Calculated properties

1. the gas-phase protolysis Hf(OH)2I2 + H2O → Hf(OH)3I + HI: transition-state theory with Eckart tunneling on ωB97M-V//ωB97X-D3(BJ) (remark: this method missed its lab check on rates) common logarithm of the high-pressure limiting rate coefficient in cm³ molecule⁻¹ s⁻¹ at 100 °C -16.5, common logarithm of the high-pressure limiting rate coefficient in cm³ molecule⁻¹ s⁻¹ at 200 °C -15.8, common logarithm of the high-pressure limiting rate coefficient in cm³ molecule⁻¹ s⁻¹ at 300 °C -15.3, common logarithm of the high-pressure limiting rate coefficient in cm³ molecule⁻¹ s⁻¹ at 400 °C -14.9
2. the gas-phase protolysis Pt(CH3)3Cp + HI → Pt(CH3)2CpI + CH4: transition-state theory with Eckart tunneling on r²SCAN-D4//ωB97X-D3(BJ) (remark: the same calculation in ωB97M-V missed its lab check on rates) common logarithm of the high-pressure limiting rate coefficient in cm³ molecule⁻¹ s⁻¹ at 100 °C -25.5, common logarithm of the high-pressure limiting rate coefficient in cm³ molecule⁻¹ s⁻¹ at 200 °C -23.1, common logarithm of the high-pressure limiting rate coefficient in cm³ molecule⁻¹ s⁻¹ at 300 °C -21.5, common logarithm of the high-pressure limiting rate coefficient in cm³ molecule⁻¹ s⁻¹ at 400 °C -20.4
3. gas-phase reaction MoH2Cp2 + SiF(OH)(OSiH3)2 → MoH(OSiF(OSiH3)2)Cp2 + H2, second reactant: a molecular model of a silanol beside a fluoride; surface modeled: silica: transition-state theory with Eckart tunneling on r²SCAN-D4//ωB97X-D3(BJ) (remark: not checked against measurements) common logarithm of the high-pressure limiting rate coefficient in cm³ molecule⁻¹ s⁻¹ at 100 °C -35.3, common logarithm of the high-pressure limiting rate coefficient in cm³ molecule⁻¹ s⁻¹ at 200 °C -31.3, common logarithm of the high-pressure limiting rate coefficient in cm³ molecule⁻¹ s⁻¹ at 300 °C -28.6, common logarithm of the high-pressure limiting rate coefficient in cm³ molecule⁻¹ s⁻¹ at 400 °C -26.7
4. gas-phase reaction between MoO<sub>2</sub>Cl<sub>2</sub> and GeH<sub>4</sub> yielding the addition product Mo(GeH<sub>3</sub>O)(OH)Cl<sub>2</sub>: transition-state theory with Eckart tunneling on r²SCAN-D4//ωB97X-D3(BJ) (remark: not checked against measurements; needs a change of spin, so may be far slower; may be far slower at low pressure; a path in another spin may be far faster) common logarithm of the limiting high-pressure second-order rate constant in cm³/(molecule·s) at 100 °C via the singlet pathway -34.8, common logarithm of the limiting high-pressure second-order rate constant in cm³/(molecule·s) at 200 °C via the singlet pathway -30.3, common logarithm of the limiting high-pressure second-order rate constant in cm³/(molecule·s) at 300 °C via the singlet pathway -27.3, common logarithm of the limiting high-pressure second-order rate constant in cm³/(molecule·s) at 400 °C via the singlet pathway -25.2
5. oxidative addition reaction RhH(PF<sub>3</sub>)<sub>3</sub> + SiH<sub>4</sub> → RhH<sub>2</sub>(SiH<sub>3</sub>)(PF<sub>3</sub>)<sub>3</sub> in the gas phase: transition-state theory with Eckart tunneling on PW6B95-D3(BJ)//ωB97X-D3(BJ) (remark: the same calculation in ωB97M-V missed its lab check on rates; a far lower saddle may exist; overstated, as the saddle lies below the reactants; may be far slower at low pressure) common logarithm of the high-pressure limiting rate coefficient in cm³ molecule⁻¹ s⁻¹ at 100 °C -9.9, common logarithm of the high-pressure limiting rate coefficient in cm³ molecule⁻¹ s⁻¹ at 200 °C -10.6, common logarithm of the high-pressure limiting rate coefficient in cm³ molecule⁻¹ s⁻¹ at 300 °C -11.1, common logarithm of the high-pressure limiting rate coefficient in cm³ molecule⁻¹ s⁻¹ at 400 °C -11.5
6. homogeneous gas-phase protolytic reaction between Al(CH<sub>3</sub>)<sub>3</sub> and HBr producing Al(CH<sub>3</sub>)<sub>2</sub>Br and CH<sub>4</sub>: transition-state theory with Eckart tunneling on PW6B95-D3(BJ)//ωB97X-D3(BJ) (remark: the same calculation in ωB97M-V missed its lab check on rates; overstated, as the saddle lies below the reactants) common logarithm of the high-pressure limiting rate coefficient in cm³ molecule⁻¹ s⁻¹ at 100 °C -12.6, common logarithm of the high-pressure limiting rate coefficient in cm³ molecule⁻¹ s⁻¹ at 200 °C -12.7, common logarithm of the high-pressure limiting rate coefficient in cm³ molecule⁻¹ s⁻¹ at 300 °C -12.6, common logarithm of the high-pressure limiting rate coefficient in cm³ molecule⁻¹ s⁻¹ at 400 °C -12.6
7. gas-phase reaction SiFI3 + HI → SiI4 + HF: transition-state theory with Eckart tunneling on PW6B95-D3(BJ)//ωB97X-D3(BJ) (remark: the same calculation in ωB97M-V missed its lab check on rates) common logarithm of the high-pressure limiting rate coefficient in cm³ molecule⁻¹ s⁻¹ at 100 °C -38.5, common logarithm of the high-pressure limiting rate coefficient in cm³ molecule⁻¹ s⁻¹ at 200 °C -33.2, common logarithm of the high-pressure limiting rate coefficient in cm³ molecule⁻¹ s⁻¹ at 300 °C -29.7, common logarithm of the high-pressure limiting rate coefficient in cm³ molecule⁻¹ s⁻¹ at 400 °C -27.3
8. protonolysis reaction AlH(CH3)2 + (CH3)2NNH2 → Al(CH3N(CH3)NH)(CH3)2 + H2 in the gas phase: transition-state theory with Eckart tunneling on PBE0-D3(BJ)//ωB97X-D3(BJ) (remark: the same calculation in ωB97M-V missed its lab check on rates) common logarithm of the high-pressure limiting rate coefficient in cm³ molecule⁻¹ s⁻¹ at 100 °C -13.9, common logarithm of the high-pressure limiting rate coefficient in cm³ molecule⁻¹ s⁻¹ at 200 °C -14.1, common logarithm of the high-pressure limiting rate coefficient in cm³ molecule⁻¹ s⁻¹ at 300 °C -14.3, common logarithm of the high-pressure limiting rate coefficient in cm³ molecule⁻¹ s⁻¹ at 400 °C -14.3
9. exchange reaction Al(CH<sub>3</sub>)<sub>2</sub>Cl(g) + SiH(CH<sub>3</sub>)<sub>3</sub>(g) → AlH(CH<sub>3</sub>)Cl(g) + Si(CH<sub>3</sub>)<sub>4</sub>(g): transition-state theory with Eckart tunneling on CCSD(T)//ωB97X-D3(BJ) (remark: not checked against measurements) common logarithm of the high-pressure limiting rate coefficient in cm³ molecule⁻¹ s⁻¹ at 100 °C -29.7, common logarithm of the high-pressure limiting rate coefficient in cm³ molecule⁻¹ s⁻¹ at 200 °C -26.7, common logarithm of the high-pressure limiting rate coefficient in cm³ molecule⁻¹ s⁻¹ at 300 °C -24.7, common logarithm of the high-pressure limiting rate coefficient in cm³ molecule⁻¹ s⁻¹ at 400 °C -23.3
10. homogeneous gas-phase protolytic reaction between BBr<sub>3</sub> and CH<sub>3</sub>SH producing BBr<sub>2</sub>SCH<sub>3</sub> and HBr: transition-state theory with Eckart tunneling on CCSD(T)//ωB97X-D3(BJ) (remark: the same calculation in ωB97M-V missed its lab check on rates; its basis overbinds saddles with such heavy atoms, so the barrier is probably too low) common logarithm of the high-pressure limiting rate coefficient in cm³ molecule⁻¹ s⁻¹ at 100 °C -21.2, common logarithm of the high-pressure limiting rate coefficient in cm³ molecule⁻¹ s⁻¹ at 200 °C -19.7, common logarithm of the high-pressure limiting rate coefficient in cm³ molecule⁻¹ s⁻¹ at 300 °C -18.7, common logarithm of the high-pressure limiting rate coefficient in cm³ molecule⁻¹ s⁻¹ at 400 °C -18.0
11. oxidative addition reaction RhH(CO)<sub>3</sub> + Cl<sub>2</sub> → RhHCl<sub>2</sub>(CO)<sub>3</sub> in the gas phase: transition-state theory with Eckart tunneling on ωB97M-V//ωB97X-D3(BJ) (remark: this method missed its lab check on rates; spin-contaminated; may be far slower at low pressure) common logarithm of the high-pressure limiting rate coefficient in cm³ molecule⁻¹ s⁻¹ at 100 °C -24.5, common logarithm of the high-pressure limiting rate coefficient in cm³ molecule⁻¹ s⁻¹ at 200 °C -22.5, common logarithm of the high-pressure limiting rate coefficient in cm³ molecule⁻¹ s⁻¹ at 300 °C -21.0, common logarithm of the high-pressure limiting rate coefficient in cm³ molecule⁻¹ s⁻¹ at 400 °C -19.9
12. the gas-phase abstraction Co(Me-amd)2 + H → Co(CH3NC(CH2)NCH3)(Me-amd) + H2, Me-amd: N,N'-dimethylacetamidinate: transition-state theory with Eckart tunneling on PBE0-D3(BJ)//ωB97X-D3(BJ) (remark: not checked against measurements) common logarithm of the high-pressure limiting rate coefficient in cm³ molecule⁻¹ s⁻¹ at 100 °C -13.5, common logarithm of the high-pressure limiting rate coefficient in cm³ molecule⁻¹ s⁻¹ at 200 °C -12.9, common logarithm of the high-pressure limiting rate coefficient in cm³ molecule⁻¹ s⁻¹ at 300 °C -12.5, common logarithm of the high-pressure limiting rate coefficient in cm³ molecule⁻¹ s⁻¹ at 400 °C -12.2
13. oxidative addition reaction IrH(CO)<sub>3</sub> + SiH<sub>2</sub>Cl<sub>2</sub> → IrH(SiH<sub>2</sub>Cl)Cl(CO)<sub>3</sub> in the gas phase: transition-state theory with Eckart tunneling on PBE0-D3(BJ)//ωB97X-D3(BJ) (remark: the same calculation in ωB97M-V missed its lab check on rates; may be far slower at low pressure) common logarithm of the high-pressure limiting rate coefficient in cm³ molecule⁻¹ s⁻¹ at 100 °C -22.7, common logarithm of the high-pressure limiting rate coefficient in cm³ molecule⁻¹ s⁻¹ at 200 °C -21.2, common logarithm of the high-pressure limiting rate coefficient in cm³ molecule⁻¹ s⁻¹ at 300 °C -20.2, common logarithm of the high-pressure limiting rate coefficient in cm³ molecule⁻¹ s⁻¹ at 400 °C -19.5
14. the gas-phase protolysis WOCl4 + PH3 → WO(PH2)Cl3 + HCl: transition-state theory with Eckart tunneling on ωB97M-V//ωB97X-D3(BJ) (remark: this method missed its lab check on rates) common logarithm of the high-pressure limiting rate coefficient in cm³ molecule⁻¹ s⁻¹ at 100 °C -24.1, common logarithm of the high-pressure limiting rate coefficient in cm³ molecule⁻¹ s⁻¹ at 200 °C -21.9, common logarithm of the high-pressure limiting rate coefficient in cm³ molecule⁻¹ s⁻¹ at 300 °C -20.3, common logarithm of the high-pressure limiting rate coefficient in cm³ molecule⁻¹ s⁻¹ at 400 °C -19.2
15. the gas-phase oxidative addition RhH(CO)3 + PH3 → RhH2(PH2)(CO)3: transition-state theory with Eckart tunneling on r²SCAN-D4//ωB97X-D3(BJ) (remark: the same calculation in ωB97M-V missed its lab check on rates; may be far slower at low pressure) common logarithm of the high-pressure limiting rate coefficient in cm³ molecule⁻¹ s⁻¹ at 100 °C -12.6, common logarithm of the high-pressure limiting rate coefficient in cm³ molecule⁻¹ s⁻¹ at 200 °C -12.8, common logarithm of the high-pressure limiting rate coefficient in cm³ molecule⁻¹ s⁻¹ at 300 °C -12.9, common logarithm of the high-pressure limiting rate coefficient in cm³ molecule⁻¹ s⁻¹ at 400 °C -13.0
16. gas-phase silylation NbH3Cp2 + Si2H6 → NbH2(SiH3)Cp2 + SiH4: transition-state theory with Eckart tunneling on r²SCAN-D4//ωB97X-D3(BJ) (remark: not checked against measurements) common logarithm of the high-pressure limiting rate coefficient in cm³ molecule⁻¹ s⁻¹ at 100 °C -40.4, common logarithm of the high-pressure limiting rate coefficient in cm³ molecule⁻¹ s⁻¹ at 200 °C -34.9, common logarithm of the high-pressure limiting rate coefficient in cm³ molecule⁻¹ s⁻¹ at 300 °C -31.4, common logarithm of the high-pressure limiting rate coefficient in cm³ molecule⁻¹ s⁻¹ at 400 °C -28.8
17. gas-phase oxygen transfer Cu(hfac) + N2O → CuO(hfac) + N2, hfac: hexafluoroacetylacetonate: transition-state theory with Eckart tunneling on r²SCAN-D4//ωB97X-D3(BJ) (remark: the same calculation in ωB97M-V missed its lab check on rates; spin-contaminated; part of the path wasn't followed, so the barrier may be higher; needs a change of spin, so may be far slower; a far lower saddle may exist) common logarithm of the limiting high-pressure second-order rate constant in cm³/(molecule·s) at 100 °C via the singlet pathway -17.7, common logarithm of the limiting high-pressure second-order rate constant in cm³/(molecule·s) at 200 °C via the singlet pathway -16.6, common logarithm of the limiting high-pressure second-order rate constant in cm³/(molecule·s) at 300 °C via the singlet pathway -15.9, common logarithm of the limiting high-pressure second-order rate constant in cm³/(molecule·s) at 400 °C via the singlet pathway -15.4
18. the gas-phase oxidative addition Pt(CH3)2(CO) + CH3CH2I → Pt(C2H5)(CH3)2I(CO): transition-state theory with Eckart tunneling on r²SCAN-D4//ωB97X-D3(BJ) (remark: the same calculation in ωB97M-V missed its lab check on rates; may be far slower at low pressure; backside and radical paths weren't searched) common logarithm of the high-pressure limiting rate coefficient in cm³ molecule⁻¹ s⁻¹ at 100 °C -18.9, common logarithm of the high-pressure limiting rate coefficient in cm³ molecule⁻¹ s⁻¹ at 200 °C -18.2, common logarithm of the high-pressure limiting rate coefficient in cm³ molecule⁻¹ s⁻¹ at 300 °C -17.7, common logarithm of the high-pressure limiting rate coefficient in cm³ molecule⁻¹ s⁻¹ at 400 °C -17.3
19. gas-phase reaction Cu(dmap)2 + OH → Cu(CH<sub>3</sub>N(CH<sub>3</sub>)CHCH(CH<sub>3</sub>)O)(dmap) + H<sub>2</sub>O, dmap: 1-dimethylamino-2-propoxide: transition-state theory with Eckart tunneling on PW6B95-D3(BJ)//ωB97X-D3(BJ) (remark: not checked against measurements; spin-contaminated; overstated, as the saddle lies below the reactants) common logarithm of the high-pressure limiting rate coefficient in cm³ molecule⁻¹ s⁻¹ at 100 °C -11.1, common logarithm of the high-pressure limiting rate coefficient in cm³ molecule⁻¹ s⁻¹ at 200 °C -11.6, common logarithm of the high-pressure limiting rate coefficient in cm³ molecule⁻¹ s⁻¹ at 300 °C -12.0, common logarithm of the high-pressure limiting rate coefficient in cm³ molecule⁻¹ s⁻¹ at 400 °C -12.2
20. the gas-phase oxidative addition Pt(CH3)2(cod) + Cl2 → Pt(CH3)2(cod)Cl2, cod: 1,5-cyclooctadiene: transition-state theory with Eckart tunneling on PBE0-D3(BJ)//ωB97X-D3(BJ) (remark: the same calculation in ωB97M-V missed its lab check on rates; may be far slower at low pressure) common logarithm of the high-pressure limiting rate coefficient in cm³ molecule⁻¹ s⁻¹ at 100 °C -26.6, common logarithm of the high-pressure limiting rate coefficient in cm³ molecule⁻¹ s⁻¹ at 200 °C -23.9, common logarithm of the high-pressure limiting rate coefficient in cm³ molecule⁻¹ s⁻¹ at 300 °C -22.0, common logarithm of the high-pressure limiting rate coefficient in cm³ molecule⁻¹ s⁻¹ at 400 °C -20.8
21. the gas-phase protolysis ReF6 + HCl → ReClF5 + HF: transition-state theory with Eckart tunneling on CCSD(T)//ωB97X-D3(BJ) (remark: the same calculation in ωB97M-V missed its lab check on rates; strong spin-orbit coupling is left out; its basis overbinds saddles with such heavy atoms, so the barrier is probably too low) common logarithm of the high-pressure limiting rate coefficient in cm³ molecule⁻¹ s⁻¹ at 100 °C -27.2, common logarithm of the high-pressure limiting rate coefficient in cm³ molecule⁻¹ s⁻¹ at 200 °C -24.2, common logarithm of the high-pressure limiting rate coefficient in cm³ molecule⁻¹ s⁻¹ at 300 °C -22.3, common logarithm of the high-pressure limiting rate coefficient in cm³ molecule⁻¹ s⁻¹ at 400 °C -20.9
22. the gas-phase protolysis SiH2I2 + PH3 → PH2SiHI2 + H2: transition-state theory with Eckart tunneling on PW6B95-D3(BJ)//ωB97X-D3(BJ) (remark: the same calculation in ωB97M-V missed its lab check on rates) common logarithm of the high-pressure limiting rate coefficient in cm³ molecule⁻¹ s⁻¹ at 100 °C -42.4, common logarithm of the high-pressure limiting rate coefficient in cm³ molecule⁻¹ s⁻¹ at 200 °C -36.6, common logarithm of the high-pressure limiting rate coefficient in cm³ molecule⁻¹ s⁻¹ at 300 °C -32.6, common logarithm of the high-pressure limiting rate coefficient in cm³ molecule⁻¹ s⁻¹ at 400 °C -29.7
23. homogeneous gas-phase protolytic reaction between SiCl(CH<sub>3</sub>)(NH<sub>2</sub>)<sub>2</sub> and NH<sub>3</sub> producing SiCl(NH<sub>2</sub>)<sub>3</sub> and CH<sub>4</sub>: transition-state theory with Eckart tunneling on ωB97M-V//ωB97X-D3(BJ) (remark: this method missed its lab check on rates) common logarithm of the high-pressure limiting rate coefficient in cm³ molecule⁻¹ s⁻¹ at 100 °C -36.4, common logarithm of the high-pressure limiting rate coefficient in cm³ molecule⁻¹ s⁻¹ at 200 °C -32.0, common logarithm of the high-pressure limiting rate coefficient in cm³ molecule⁻¹ s⁻¹ at 300 °C -29.0, common logarithm of the high-pressure limiting rate coefficient in cm³ molecule⁻¹ s⁻¹ at 400 °C -26.9
24. homogeneous gas-phase protolytic reaction between SiHCl<sub>3</sub> and PH<sub>3</sub> producing PH<sub>2</sub>SiHCl<sub>2</sub> and HCl: transition-state theory with Eckart tunneling on PBE0-D3(BJ)//ωB97X-D3(BJ) (remark: the same calculation in ωB97M-V missed its lab check on rates) common logarithm of the high-pressure limiting rate coefficient in cm³ molecule⁻¹ s⁻¹ at 100 °C -32.8, common logarithm of the high-pressure limiting rate coefficient in cm³ molecule⁻¹ s⁻¹ at 200 °C -28.7, common logarithm of the high-pressure limiting rate coefficient in cm³ molecule⁻¹ s⁻¹ at 300 °C -25.9, common logarithm of the high-pressure limiting rate coefficient in cm³ molecule⁻¹ s⁻¹ at 400 °C -23.9
25. oxidative addition reaction RuH<sub>2</sub>(PF<sub>3</sub>)<sub>3</sub> + Si<sub>2</sub>H<sub>6</sub> → RuH<sub>2</sub>(SiH<sub>3</sub>)<sub>2</sub>(PF<sub>3</sub>)<sub>3</sub> in the gas phase: transition-state theory with Eckart tunneling on PW6B95-D3(BJ)//ωB97X-D3(BJ) (remark: the same calculation in ωB97M-V missed its lab check on rates; overstated, as the saddle lies below the reactants; may be far slower at low pressure) common logarithm of the high-pressure limiting rate coefficient in cm³ molecule⁻¹ s⁻¹ at 100 °C -12.5, common logarithm of the high-pressure limiting rate coefficient in cm³ molecule⁻¹ s⁻¹ at 200 °C -13.1, common logarithm of the high-pressure limiting rate coefficient in cm³ molecule⁻¹ s⁻¹ at 300 °C -13.5, common logarithm of the high-pressure limiting rate coefficient in cm³ molecule⁻¹ s⁻¹ at 400 °C -13.7
26. ligand-exchange reaction SiH<sub>2</sub>F<sub>2</sub> + SiH<sub>4</sub> → SiH<sub>3</sub>F + SiH<sub>3</sub>F in the gas phase: transition-state theory with Eckart tunneling on CCSD(T)//ωB97X-D3(BJ) (remark: not checked against measurements) common logarithm of the high-pressure limiting rate coefficient in cm³ molecule⁻¹ s⁻¹ at 100 °C -38.2, common logarithm of the high-pressure limiting rate coefficient in cm³ molecule⁻¹ s⁻¹ at 200 °C -32.8, common logarithm of the high-pressure limiting rate coefficient in cm³ molecule⁻¹ s⁻¹ at 300 °C -29.3, common logarithm of the high-pressure limiting rate coefficient in cm³ molecule⁻¹ s⁻¹ at 400 °C -26.8
27. gas-phase oxidative addition Ir(C2H4)Cp + CH4 → IrH(C2H4)(CH3)Cp: transition-state theory with Eckart tunneling on ωB97M-V//ωB97X-D3(BJ) (remark: this method missed its lab check on rates; overstated, as the saddle lies below the reactants; may be far slower at low pressure) common logarithm of the high-pressure limiting rate coefficient in cm³ molecule⁻¹ s⁻¹ at 100 °C -9.8, common logarithm of the high-pressure limiting rate coefficient in cm³ molecule⁻¹ s⁻¹ at 200 °C -10.4, common logarithm of the high-pressure limiting rate coefficient in cm³ molecule⁻¹ s⁻¹ at 300 °C -10.8, common logarithm of the high-pressure limiting rate coefficient in cm³ molecule⁻¹ s⁻¹ at 400 °C -11.1
28. exchange reaction Rh(CH<sub>2</sub>CHCH<sub>2</sub>)<sub>3</sub>(g) + TiCl<sub>4</sub>(g) → Rh(CH<sub>2</sub>CHCH<sub>2</sub>)<sub>2</sub>Cl(g) + Ti(CH<sub>2</sub>CHCH<sub>2</sub>)Cl<sub>3</sub>(g): transition-state theory with Eckart tunneling on r²SCAN-D4//ωB97X-D3(BJ) (remark: not checked against measurements; part of the path wasn't followed, so the barrier may be higher; a lower saddle may exist) common logarithm of the high-pressure limiting rate coefficient in cm³ molecule⁻¹ s⁻¹ at 100 °C -25.4, common logarithm of the high-pressure limiting rate coefficient in cm³ molecule⁻¹ s⁻¹ at 200 °C -23.4, common logarithm of the high-pressure limiting rate coefficient in cm³ molecule⁻¹ s⁻¹ at 300 °C -22.1, common logarithm of the high-pressure limiting rate coefficient in cm³ molecule⁻¹ s⁻¹ at 400 °C -21.2
29. homogeneous gas reaction SiHCl<sub>3</sub> + GeH<sub>2</sub> → GeH<sub>2</sub>ClSiHCl<sub>2</sub> (bond insertion): transition-state theory with Eckart tunneling on CCSD(T)//ωB97X-D3(BJ) (remark: the same calculation in ωB97M-V missed its lab check on rates; may be far slower at low pressure; its basis overbinds saddles with such heavy atoms, so the barrier is probably too low) common logarithm of the high-pressure limiting rate coefficient in cm³ molecule⁻¹ s⁻¹ at 100 °C -16.1, common logarithm of the high-pressure limiting rate coefficient in cm³ molecule⁻¹ s⁻¹ at 200 °C -15.6, common logarithm of the high-pressure limiting rate coefficient in cm³ molecule⁻¹ s⁻¹ at 300 °C -15.3, common logarithm of the high-pressure limiting rate coefficient in cm³ molecule⁻¹ s⁻¹ at 400 °C -15.0
30. gas-phase silylation Co(tmeda)Cl2 + SiH2Cl2 → Co(SiHCl2)(tmeda)Cl + HCl, tmeda: tetramethylethylenediamine: transition-state theory with Eckart tunneling on PBE0-D3(BJ)//ωB97X-D3(BJ) (remark: not checked against measurements) common logarithm of the high-pressure limiting rate coefficient in cm³ molecule⁻¹ s⁻¹ at 100 °C -32.7, common logarithm of the high-pressure limiting rate coefficient in cm³ molecule⁻¹ s⁻¹ at 200 °C -29.1, common logarithm of the high-pressure limiting rate coefficient in cm³ molecule⁻¹ s⁻¹ at 300 °C -26.7, common logarithm of the high-pressure limiting rate coefficient in cm³ molecule⁻¹ s⁻¹ at 400 °C -25.0
31. the gas-phase ligand exchange Rh(CH3)F5 + Al(CH3)3 → Rh(CH3)2F4 + Al(CH3)2F: transition-state theory with Eckart tunneling on r²SCAN-D4//ωB97X-D3(BJ) (remark: not checked against measurements; in ωB97M-V at 300 °C it's limited by collisions, so only an upper bound; a species has a lower, rearranged form; needs a change of spin, so may be far slower; a far lower saddle may exist; overstated, as the saddle lies below the reactants; the pair may be trapped as a complex; a path in another spin may be far faster; a species is a high-lying quartet, not what would really form) log₁₀ of the high-pressure limiting rate coefficient in cm³ molecule⁻¹ s⁻¹ for the quartet channel at 100 °C -9.5, log₁₀ of the high-pressure limiting rate coefficient in cm³ molecule⁻¹ s⁻¹ for the quartet channel at 200 °C -9.5, log₁₀ of the high-pressure limiting rate coefficient in cm³ molecule⁻¹ s⁻¹ for the quartet channel at 300 °C -9.4, log₁₀ of the high-pressure limiting rate coefficient in cm³ molecule⁻¹ s⁻¹ for the quartet channel at 400 °C -9.4
32. exchange reaction GaH(CH<sub>3</sub>)<sub>2</sub>(g) + AlH<sub>3</sub>(g) → GaH<sub>2</sub>(CH<sub>3</sub>)(g) + AlH<sub>2</sub>(CH<sub>3</sub>)(g): transition-state theory with Eckart tunneling on r²SCAN-D4//ωB97X-D3(BJ) (remark: not checked against measurements; in ωB97M-V at 300 °C it's limited by collisions, so only an upper bound; overstated, as the saddle lies below the reactants) common logarithm of the high-pressure limiting rate coefficient in cm³ molecule⁻¹ s⁻¹ at 100 °C -9.3, common logarithm of the high-pressure limiting rate coefficient in cm³ molecule⁻¹ s⁻¹ at 200 °C -9.3, common logarithm of the high-pressure limiting rate coefficient in cm³ molecule⁻¹ s⁻¹ at 300 °C -9.3, common logarithm of the high-pressure limiting rate coefficient in cm³ molecule⁻¹ s⁻¹ at 400 °C -9.3